CuAu-ordered GaAlAs2 [P-4m2], Hf on Al's site, an ordered alloy, with the pure elements as reservoirs; r2SCAN with HSE06 band edges (remark: not checked against measurements); midgap formation energy: 0.91 eV; preferred defect charge q with the electron chemical potential at mid-gap: 1 e
Si [No. 227], glide on (111) with slip vector 1/6[11-2], in the glide set, with 2×10²⁰ free electrons per cm³; PBEsol on r2SCAN geometries (remark: not checked against measurements); γ_usf with in-plane atomic positions held fixed and relaxation along the plane normal: 1767 mJ/m²; generalised stacking fault energy at complete slip, with relaxation restricted to the normal direction: 36.2 mJ/m²
HfO2:Mg (Pca2₁, 9.38% cation-site substitution, 4.69% of O sites vacant for charge balance), stress-free, one quasi-random Hf29Mg3O61 cell, single domain, axis 1 the long one and 3 along the polarization as counted from fluorite; DFT-PBEsol (remark: not checked against measurements); stress-form piezoelectric constant (e31): -0.05 C/m2; stress-form piezoelectric constant (e32): -0.93 C/m2; stress-form piezoelectric constant (e15): 0.20 C/m2; stress-form piezoelectric constant (e24): 0.90 C/m2
amorphous gallium-zinc oxide (2:1 Ga:Zn), Ga atom (bonded to 4 O; 3.74 Å from the defect) at an O vacancy holding one H (charge -1; as H on metal; the missing O was bonded to 2 Ga and 2 Zn; nearest metals Ga at 1.1 Å, Ga at 1.7 Å, Zn at 2.5 Å, Ga at 3.2 Å and Zn at 3.4 Å); DFT-r2SCAN (remark: such values missed their lab check; a learned potential made the glass; metals trap two of the electrons, and in HSE06 such forms are almost never as stable as charge +1; includes a lasting rearrangement of the glass); C_Q (e²qQ/h) of ⁷¹Ga: -18.6 MHz; asymmetry parameter η of the electric field gradient tensor: 0.65
elementary step HCOOH* → CHOH* + O* on F-covered Mo(110) with 7.1 preadsorbed F atoms per nm², 1.12 nm² cell; rev-vdW-DF2 (remark: this method missed its lab check on clean surfaces' barriers; the layer rearranges into a higher form than its reference, and a lower one may exist; the barrier may be too high, as the path starts above the reactants' lowest state); forward barrier E_a,fwd, referenced to the adsorbed reactant: 0.45 eV; activation barrier for the back reaction starting from separately adsorbed products: 1.13 eV
amorphous In-Ga-Zn oxide (In:Ga:Zn = 1:4:1), Ga atom (bonded to 4 O; 3.92 Å from the defect) at an O vacancy holding one H (charge -1; as H on metal; the missing O was bonded to 1 In and 2 Ga; nearest metals Ga at 1.4 Å, In at 1.9 Å, Ga at 2.1 Å, In at 3.4 Å and Ga at 3.5 Å); DFT-r2SCAN (remark: such values missed their lab check; a learned potential made the glass; metals trap two of the electrons, and in HSE06 such forms are almost never as stable as charge +1); C_Q (e²qQ/h) of ⁷¹Ga: 13.6 MHz; asymmetry parameter η of the electric field gradient tensor: 0.69
AlMe2Cl adsorbed on hydroxylated α-Al2O3(1-102), with 4.1 terminal OH and 4.1 bridging OH per nm², coverage 0.82 per nm², intact; r2SCAN+rVV10; Bader net charge on the adsorbed molecule or its fragments: 0.02 e; change in vacuum level on adsorption: 0.39 eV
amorphous Si3N4, surface groups: 4.3 NH2/nm² + 4.3 NH/nm², reaction N-H* + MoO2(acac)2 → N-MoO2(acac)* + Hacac (MoO2(acac)2 = bis(acetylacetonato)dioxomolybdenum) at a full inhibitor layer of acetic acid (bound by AcOH + NH2* → C2H3O2* + NH3; 4.3 per nm²), less one molecule per cell,, 1.16 nm² cell, gas at 10 Pa; transition-state theory on rev-vdW-DF2//r2SCAN+rVV10 (remark: not checked against measurements; crowded by its periodic images; its edge-sharing tetrahedra may be unusually reactive; one patch of a glass that a learned potential made; the slab has a lower form; with estimated vibrations); log10 of net reaction events per site per second at 150 °C, disregarding competing reactions: -11.4; log10 of net reaction events per site per second at 250 °C, disregarding competing reactions: -10.0; log10 of net reaction events per site per second at 350 °C, disregarding competing reactions: -9.0
Hf [No. 194], vacancy-mediated cobalt diffusion, on Hf's site, paired with a vacancy of Hf; optB86b-vdW on r2SCAN geometries (remark: not checked against measurements); E_b(solute–vacancy), with E_b > 0 for attraction: 0.10 eV
ligand dissociation AlH2(acac)* → acac* + AlH2* on the (111) facet of Cu, acac: acetylacetonate; harmonic transition-state theory on optB88-vdW//rev-vdW-DF2 (remark: the same calculation in rev-vdW-DF2 missed its lab check on barriers; only an estimate, as no saddle converged; further bonds break past the saddle); log₁₀ of the forward rate constant k_f (s⁻¹) at 200 °C: -7.4; log₁₀ of the forward rate constant k_f (s⁻¹) at 300 °C: -3.8; log₁₀ of the forward rate constant k_f (s⁻¹) at 400 °C: -1.2; base-10 logarithm of the per-site reverse rate constant in s⁻¹ at 300 °C and unit coverages: 11.7; log10 of the fraction of gas-phase collisions with the surface that lead to reaction at 300 °C: -9.7
m-HfO2, N_O-H_i complex, on the O site with 3 Hf neighbours at a mean 2.08 Å, net spin 0 μB at charge +2 and 1 μB at charge +1; DFT-HSE06 (remark: a lower electronic state was found; one charge is never the lowest (negative U); the carrier changes its orbital on the way; one vibration describes it poorly; from an extrapolated curve; such barriers missed their lab check, and real ones can be far lower); classical electron capture barrier at charge +2 from the configuration coordinate diagram: 0.01 eV
wet-chemical oxidation of the germanium–tin bond in GeH2(OH)–SnH3 (GeSn cluster model) by aqueous peracetic acid, 3 further explicit waters, etchant at 1 mol/L, one-step oxidation; LC-ωPBE-D3(BJ)/SMD//B3LYP-D4 (remark: this method missed its lab check; B3LYP-D4 and ωB97M-V disagree, so the saddle may be misplaced); ΔG‡(25 °C, largest rise from reactants or any earlier minimum): 146.9 kJ/mol; log10 of the pseudo-first-order Eyring rate constant per bond in s⁻¹ at 25 °C and 1 mol/L etchant: -12.9